Calculated properties

With r2SCAN on r2SCAN+rVV10 geometries, we obtain for Fe in place of Ti paired with a vacancy of O at the head-to-tail 90° domain wall on (101) in tetragonal PbTiO3 (charge +1, defect at (0.5, 0.5, 0.5) and (0.5, 0.5, 1) of the non-polar parent's cell, one defect per 89 Å² of wall) (remark: not checked against measurements; the periodic cell distorts the wall's potential step; uncorrected for its images' field, which can attract the wall; a lower bound) an overall energy barrier for the domain wall to pass the defect, easier direction of 0.156 eV and a ΔE_barrier for the DW to pass the defect, overall, harder direction of 0.660 eV.
With LC-ωPBE-D3(BJ)/SMD//B3LYP-D4, we obtain for the aqueous cleavage of the Si-O bond of Si(OH)3-OAl(OH)3⁻ (a cluster model of a silicate of Al) by water (3 further explicit waters, in pure water, associative path) (remark: this method missed its lab check; the change with temperature is unreliable; the metal has fewer neighbors than in many solids, so may react far more easily than its film; the metal may hold too few waters; forms with a further bridge, which can be much lower, were left out) a lg(k/s⁻¹) per bond from Eyring theory in pure H2O at 80 °C of -4.7 and a lg(k/s⁻¹) per bond from Eyring theory in pure H2O at 160 °C of -3.4.
Calculations on Mg on Pt's site in Pt (Fm-3m) with RPBE (remark: the same calculation in PBEsol missed its lab check) yield an isotropic elastic dipole (positive for lattice expansion) of -0.3 eV.
Calculations on a substrate-free layer, 2.95 nm thick, parallel to the (110) plane of Al1 Ru1 (Pm-3m) (14 atomic layers, with 7.9 N atoms/nm² adsorbed in an ordered layer on the top face) with DFT (r2SCAN) (remark: magnetic here, unlike the bulk, perhaps spuriously; functionals differ widely on its moments) yield a DOS at EF per conductor atom of 0.743 states/(eV atom).
Calculations on the reaction HfCp2Cl2 → Hf(C5H5)2Cl* + Cl* (HfCp2Cl2 = dichlorobis(cyclopentadienyl)hafnium) at a full inhibitor layer of acetic acid (bound by AcOH → C2H3O2* + ½ H2; 7.4 per nm²) on bare W(110) (1.48 nm² cell, gas at 10 Pa) with transition-state theory on r2SCAN+rVV10 (remark: not checked against measurements; from a constrained structure, not a true saddle; with estimated vibrations) yield a log10 of the frequency factor for reaction of the adsorbed molecule in s⁻¹ at 250 °C of 12.0 and a log10 of the rate constant from the adsorbed state in s⁻¹ at 250 °C of -50.6.
Calculations on the surface reaction BOC(CH3)(CHC(CH3)(O))(ads) → acac(ads) + B(ads) on Rh(211) (acac: acetylacetonate) with harmonic transition-state theory on optB88-vdW//rev-vdW-DF2 (remark: the same calculation in rev-vdW-DF2 missed its lab check on barriers) yield a log10(kf/s⁻¹) at 200 °C of 0.3, a log10(kf/s⁻¹) at 300 °C of 2.6, a log10(kf/s⁻¹) at 400 °C of 4.2 and a common logarithm of the rate constant of the back reaction in s⁻¹ per site, at 300 °C and unit coverages of 5.3.
Calculations on CH3CCH2* on Al-terminated θ-CuAl2(001) with optB88-vdW//rev-vdW-DF2 (remark: the same calculation in rev-vdW-DF2 missed its lab check) yield a formation energy (reference species: CH4(g), H2(g)) of 1.86 eV.
With DFT (r2SCAN), we obtain for oxygen diffusing interstitially in wurtzite AlN (path: the lowest for long-range travel within one plane, charge -2) (remark: not checked against measurements) a migration barrier at a hydrostatic volumetric strain of -1.5% of 1.225 eV, a migration barrier at a hydrostatic volumetric strain of +1.5% of 1.127 eV, an Em at -2% biaxial (001) in-plane strain of 1.302 eV, an Em at +2% biaxial (001) in-plane strain of 1.010 eV, a diffusion barrier for the most favourable orientation under uniaxial [100] loading, strain -1% of 1.142 eV and a diffusion barrier for the most favourable orientation under uniaxial [100] loading, strain +1% of 1.101 eV.
With rev-vdW-DF2//r2SCAN+rVV10, we obtain for the etch step HBr(g) → Br (on 1 Al and 2 Ni) + H (on 1 Al and 1 Ni) (HBr breaking its H-Br bond) on NiAl(110) at zero adsorbate coverage (0.92 nm² cell) (remark: not checked against measurements) a ΔE‡ relative to the adsorbed state of 0.04 eV, a transition state energy with respect to the separated reactants of -0.24 eV and an activation barrier in the reverse direction of 1.12 eV.
With DFT (r2SCAN), we obtain for the 12 O atoms (those within 4 Å of the defect) at an O vacancy holding one H (charge +1; as H on metal; the missing O was bonded to 2 In and 1 Ga; nearest metals Ga at 1.8 Å, In at 2.0 Å, In at 2.4 Å, Zn at 3.2 Å and Zn at 3.3 Å) in a-InGaZnO4 (cooling rate 3 K/ps) (remark: not checked against measurements; a learned potential made the glass; without the cell's charged background, about 0.2 eV higher per unit of positive charge) an average initial-state O 1s core-level binding energy shift relative to the same atoms in the defect-free structure of 0.19 eV.
With DD-r2SCAN, we obtain for titanium-site iron in anatase TiO2 (I41/amd) (in its lowest form at each charge) (remark: the supercell may bias an open shell's anisotropy; not checked against measurements) a minimum principal component of the elastic dipole tensor, charge state -1, Fermi level at the valence band maximum (positive for expansion) of 1.0 eV, an intermediate principal value of the elastic dipole tensor (positive = expansive) for charge state -1, Fermi level at the VBM of 3.7 eV and a P_max(q = -1, EF = E_VBM), largest eigenvalue of the elastic dipole tensor (positive = expansion) of 3.7 eV.
Calculations on the gas-phase dissociative ionization e⁻ + HfH(NMe2)2 → Hf(NMe2)2 + H⁺ + 2 e⁻ with ωB97M-V//ωB97X-D3(BJ) (remark: not checked against measurements) yield a thermochemical reaction threshold ΔE(0 K) of 16.39 eV.
With ωB97M-V//PBE0-D3(BJ), we obtain for the gas-phase reaction GeH3(OiPr) → GeH4 + Me2CO (remark: not checked against measurements) a ΔH^‡(298 K), single step of 255.3 kJ/mol, an activation Gibbs energy ΔG‡ at 298 K and 1 bar for a single step of 259 kJ/mol, an activation Gibbs energy ΔG‡ at 500 K and 1 bar for a single step of 261 kJ/mol and an activation Gibbs energy ΔG‡ at 700 K and 1 bar for a single step of 263 kJ/mol.
With DFT-PBEsol, we obtain for a surface Si vacancy on Ru/Si-terminated RuSi(211) (CsCl structure) (ideal cut) (remark: not checked against measurements; this ideal face wouldn't be stable in equilibrium) an effective formation energy E_f,eff at T = 300 °C, referenced to the stoichiometric bulk of 1.99 eV.
Calculations on single strontium adatom on suspended monolayer WS2 (1H polytype) without defects with HSE06+rVV10 on r2SCAN+rVV10 geometries (remark: not checked against measurements; assumes that the spin changes freely) yield a through-sheet diffusion barrier from where the atom lands of 8.83 eV.
With ωB97M-V/SMD//B3LYP-D4, we obtain for the aqueous oxidation of the Si-Si bond of SiH(OSiH3)(SiH3)-SiH3 (a cluster model of silicon's native oxide) by H2O2 (3 further explicit waters, etchant at 1 mol/L, multistep oxidation) (remark: this method missed its lab check) an electronic energy of the reactant complex relative to the isolated reactants of -26.5 kJ/mol, an electronic energy of the first transition structure (Si–O formation accompanied by 2 H transfers) measured from the reactants at infinite separation of 21.0 kJ/mol, an Eel(adduct intermediate) − Eel(separated reactants) of 19.0 kJ/mol, an electronic energy of the second transition state relative to the separated reactants (Si-O forms, Si-Si breaks, O-O breaks and 2 H transfers) of 38.1 kJ/mol and an Eel(product complex) − Eel(separated reactants) of -559.5 kJ/mol.
Calculations on a two-atom system of uncharged Cd and W in free space (lowest electronic state found, head-on collision, by centre-of-mass energy) with scalar-relativistic CCSD(T) (remark: not checked against measurements; lacks spin-orbit coupling, which matters here) yield a minimum approach distance at an energy of 1 eV of 2.254 Å, a minimum approach distance at an energy of 3 eV of 2.074 Å, a minimum approach distance at an energy of 10 eV of 1.808 Å, a minimum approach distance at an energy of 30 eV of 1.526 Å and a minimum approach distance at an energy of 100 eV of 1.222 Å.
Calculations on B at the Σ5 (210)[001] symmetric tilt grain boundary in fcc Ir (interstitial, 1.21 solute atoms per nm²) with r2SCAN + Landauer transport (remark: this method missed its lab check on pure metals' clean boundaries; may not be converged) yield a segregation-induced change in GB specific resistance of 0 fΩ m², a resistance–area product (RA) of 0.456 fΩ m², a R̄ of 48.4 % and a Landauer–Büttiker conductance per unit area of 1.060 ×10¹⁵ S/m².
Calculations on Sn2 Y1 Zn1 (P4/nmm) (r2SCAN structure) with LAK + Boltzmann transport with a constant mean free path (remark: the same calculation in r2SCAN missed its lab check) yield a Hall carrier density at 295 K from the absolute value of the average Hall coefficient of 2.06 ×10²² cm⁻³ and a Hall mobility per nanometre of carrier mean free path (T = 295 K) of 1.96 cm2/V·s.
Calculations on an ordered monolayer of the carboxylic acid C19H38O2 (R-COOH → RCOO* + ½ H2, R = octadecyl) on Cu(100) (clean surface) (5.26 molecules per nm², 2 per cell) with rev-vdW-DF2 (remark: this kind of calculation missed its lab check; such changes were mostly too negative) yield a coating-induced work function change of -0.82 eV.
Calculations on the reaction Cu* + Htfac(g) → Cu vacancy holding 1 H + Cu(tfac)(g) (tfac = trifluoroacetylacetonate) at a top Cu atom (originally bonded to 1 O) on Cu2O(111) at zero adsorbate coverage (1.24 nm² cell) with HSE06-D3(BJ)//r2SCAN+rVV10 (remark: r2SCAN+rVV10 missed its lab check on which materials etch; its electronic state is in doubt) yield a total reaction energy per atom removed of 2.52 eV.
With rev-vdW-DF2//r2SCAN+rVV10, we obtain for the reaction SiH3* → SiH* + H2(g) (elimination from an adsorbed fragment; the group's H leaves with one of its own H atoms) at two bonded surface atoms (Si-SiH3 and Si-H) on hydrogen-passivated silicon (110) surface outside the reaction site (1.25 nm² cell) (remark: not checked against measurements; the saddle covers only part of the step) an energy barrier of 1.97 eV and an overall kinetic barrier for reaction and desorption (largest cumulative climb between any state and a later one) of 1.97 eV.
Calculations on a three-coordinated Si dangling-bond site (all three neighbours Si) near the interface of HfO2/SiO2 on a Si(001) substrate (0.4 Å into the Si from interface 1, the upper (001) face of Si against SiO2, total charge +1, reaction: Si-H + H on an anion → bare Si + H2) with DFT (r2SCAN) (remark: one path at one site in one model; the reactants have a lower arrangement; the same calculation in HSE06 missed its lab check) yield a ΔE‡ (forward) of 1.01 eV.
Calculations on the reaction PH* → P* + H* (decomposition of an adsorbed fragment; the group's H moves to a surface Si atom that is two bonds from its site) bridging the two atoms of one dimer (Si and Si) on otherwise clean Si0.5Ge0.5(001)-2×1, strained to the lattice of Si (−2.0%) (2.36 nm² cell) with RPBE//r2SCAN+rVV10 (remark: r2SCAN+rVV10 missed its lab check on barriers; one random arrangement of the alloy; the path was followed in a higher electronic state) yield an energy barrier of 1.01 eV and a ΔE‡_rev of 0.93 eV.